Calculated properties

rhombohedral zinc tin trioxide (R3c), biaxially strained by -2.4% in the (0001) plane / PBE / mean atomic volume: 11 Å^3/atom
orthorhombic sodium lanthanum titanate (Pmm2) / MACE-MPA-0 (machine-learned potential) / mean atomic volume: 12 Å^3/atom